## Sb3Se2 (R-3m), (0001)-plane biaxial strain: -2.4%
PBEsol results
remark: without LO-TO splitting
highest optical phonon frequency at Γ: 182 1/cm

## D03 Fe3Ge
r2SCAN results
remark: without LO-TO splitting
highest optical phonon frequency at Γ: 282 1/cm

## H4GeNCl3 (R3), at 1 GPa
LDA results
remark: without LO-TO splitting
highest optical phonon frequency at Γ: 3242 1/cm

## TaNbSb2O10 (Amm2)
HISS results
remark: without LO-TO splitting
highest optical phonon frequency at Γ: 1038 1/cm

## Zn3S2Te (P3m1)
Stillinger-Weber (force field) results
remark: without LO-TO splitting
highest optical phonon frequency at Γ: 445 1/cm

## yttrium phosphide (YP5) (P21/m), uniaxially strained by +1.6% along [010]
MACE-MPA-0 (machine-learned potential) results
remark: without LO-TO splitting
highest optical phonon frequency at Γ: 365 1/cm

## yttrium gold silicide (YAu2Si2) (I4/mmm), under +2.25% shear between [110] and [001]
PET-MAD-S 1.6 (machine-learned potential) results
remark: without LO-TO splitting
highest optical phonon frequency at Γ: 490 1/cm

## strontium hafnium oxide (SrHfO3) (Imma), at the lattice parameters of SrPtO3
PBEsol results
remark: without LO-TO splitting
highest optical phonon frequency at Γ: 895 1/cm

## Ga5Al2As4Sb3 (R3m), (10-10)-plane biaxial strain: -1%
SevenNet-0 (machine-learned potential) results
remark: without LO-TO splitting
highest optical phonon frequency at Γ: 330 1/cm

## strontium indium fluoride (SrInF6) (Fm-3m)
PET-MAD-S 1.6 (machine-learned potential) results
remark: without LO-TO splitting
highest optical phonon frequency at Γ: 524 1/cm

## silver indium ruthenium hydride (AgInRuH6) (P312)
MACE-MPA-0 (machine-learned potential) results
remark: without LO-TO splitting
highest optical phonon frequency at Γ: 1766 1/cm

## Sc3SbSe2 (Immm), at 0.5 GPa
HSE12s results
remark: without LO-TO splitting
highest optical phonon frequency at Γ: 284 1/cm

## MnGaSi (I4/mmm), +2% biaxial strain in the (001) plane
r2SCAN results
remark: without LO-TO splitting
highest optical phonon frequency at Γ: 472 1/cm

## ordered Ta1.5Nb0.5Cr (P4/mmm), at the lattice parameters of Ta3NbMo2
SevenNet-0 (machine-learned potential) results
remark: without LO-TO splitting
highest optical phonon frequency at Γ: 153 1/cm

## cesium rubidium magnesium phosphide (CsRbMg2P2) (P4mm)
PET-MAD-S 1.6 (machine-learned potential) results
remark: without LO-TO splitting
highest optical phonon frequency at Γ: 330 1/cm

## silver tin antimonide (Ag4SnSb) (P4/mmm), under biaxial strain of +1.5% in the (110) plane, other dimensions fixed
r2SCAN results
remark: without LO-TO splitting
highest optical phonon frequency at Γ: 135 1/cm